Formula, Functional, Work of separation [J/m²], Shortest distance across [Å], Interface dipole [eV]
I4/mmm Pr2O2Te(102) on P63mc CdSe(10-10), r2SCAN+rVV10, 0.662, 2.20, -1.28
cubic SrTiO3 (100) with a cubic HfPdSn (100) overlayer, r2SCAN+rVV10, 1.50, 2.04, 0.409